Calculated properties

## ordered Ba0.5Sr0.5TiO3 (P4mm, no. 99), Zr at the Ti position (6-fold site), 1 out of 6
PBE results
remark: doubtful
ΔE_sub: -0.8 eV